r²SCAN+U+rVV10 predicts that MnCaTlCl<sub>6</sub> (P-3, no. 147) has an average electron effective mass of 4.60 m_e.